Computed values

| formula | symmetry | system | theory | remark | result |
|---|---|---|---|---|---|
| the aqueous cleavage of the Si-Si bond of Si(OH)3-SiH3 (a cluster model of silicon) by HF | - | no further explicit waters, etchant at 1 mol/L, direct path with no adduct | ωB97M-V/SMD//B3LYP-D4 | this method missed its lab check; the change with temperature is unreliable | Gibbs energy barrier at 80 °C (largest rise from the reactants or any minimum reached first) 169.7 kJ/mol; log10 of the Eyring rate per bond in s⁻¹ (80 °C, 1 mol/L of etchant) -12.2 |
| 4H-SiC | P63mc | C on Si's site next to interstitial C, 4H polytype, charge +2, on the Si site with 4 C at 1.88 to 1.89 Å, atom: Si with 4 C at 1.87 to 2.03 Å, 3.1 Å from the defect | r2SCAN ΔSCF | such values missed their lab check; the frozen core may make Si's shifts 10 to 20% too large | core-level Si 2p binding-energy shift (relative to the same site in the perfect crystal) 1.02 eV; core-level Si 2p binding-energy shift (relative to the mean over Si's sites in the perfect crystal) 1.00 eV; initial-state part of the Si 2p shift (relative to the same site in the perfect crystal) 1.08 eV; final-state (screening) part of the Si 2p shift (relative to the same site in the perfect crystal) -0.06 eV |